Calculated properties

With DFT-LDA, we obtain for BaBi2S4 (R-3m) a hole effective mass (harmonic mean over directions) of 0.382 m_e.
With HSE06 hybrid DFT, we obtain for YScCu2Si2 (Imm2) a calculated electronic band gap of 0.00 eV.
With DFT (PBEsol), we obtain for AuSn (P2_1/m) a lowest zone-center optical phonon frequency (negative if imaginary) of 44.39 cm⁻¹.
Calculations on NaAcPb2SeS3 (Immm) with DFT (PBEsol) yield a longitudinal wave speed cL in a polycrystal of 3.658 km s⁻¹, a S-wave velocity of the polycrystalline material of 2.007 km s⁻¹ and a Debye temperature from elastic constants of 222.7 K.
With r²SCAN+D4, we obtain for InSiS3 (P-31m) (biaxially strained by +0.5% in the (0001) plane) a volume per atom of 22.2 Å³ per atom.
With r2SCAN meta-GGA, we obtain for Ir2Ni2GeSi (P4mm) a volume per atom of 12.7 Å³ per atom.
Calculations on TaCoGe (P4/nmm) (uniaxial [001] strain of +0.75%) with SevenNet-l3i5 (machine-learned potential) yield a lowest zone-center optical phonon frequency (negative if imaginary) of 73.76 cm⁻¹.
Calculations on Hg4ZnSe2Te3 (R3m) with HSE06 hybrid DFT yield a calculated electronic band gap of 0.00 eV.
With mBEEF, we obtain for RuCu2Al3 (P-3m1) a near-Fermi-level density of states (DOS, window half-width ≈ 0.2 eV) of 0.293 states/eV per atom.
With PET-OMAD-S (machine-learned potential), we obtain for MgWRh2 (P4/mmm) (+4.5% biaxial strain in the (100) plane) (remark: without LO-TO splitting) a top zone-centre optical mode of 227 cm⁻¹.
With DFT (PBEsol), we obtain for Ga2SiTe (I-42d) (uniaxial [001] strain of +1%) (remark: doubtful) a mean electronic dielectric constant ε∞ of 14.61 and a n_avg (long-wavelength limit, mean over directions) of 3.823.
Calculations on InAlP2 (P3m1) (-2.25% strain along [0001], no Poisson relaxation) with r2SCAN meta-GGA yield an energy relative to the unstrained structure of 6.189 meV per atom and a uniaxial stress (+ tensile, − compressive) of -3.853 GPa.
Calculations on HfTa2CN2 (I4mm) with DFT (PBEsol) yield a K0 of 310 GPa.
With HSE06 hybrid DFT, we obtain for PdPt5Ag2 (Immm) (+1.6% uniaxial strain along [001]) (remark: without LO-TO splitting) a top zone-centre optical mode of 216 cm⁻¹.
With DFT (PBEsol), we obtain for rock-salt cadmium monosulfide (uniaxial [110] strain of +0.5%) an energy relative to the unstrained structure of 0.141 meV per atom and a uniaxial stress (+ tensile, − compressive) of 0.468 GPa.
With DFT-LDA, we obtain for MnGa2In6 (P-62m) a calculated electronic band gap of 0.00 eV.